DFT results

## Cl/Mo(110) at a coverage of 1.2 atoms/nm², recoil ejection of Cl from the surface, T = 0 K, cell area A = 0.84 nm², outward recoil ⊥ surface, outermost Cl bound to 3 substrate Mo atoms
r²SCAN molecular dynamics results
remark: not checked against measurements
estimated outward kinetic energy of the ejected Cl atom after a recoil of 4.639 eV: 0.13 eV
estimated outward kinetic energy of the ejected Cl atom after a recoil of 6.489 eV: 2.01 eV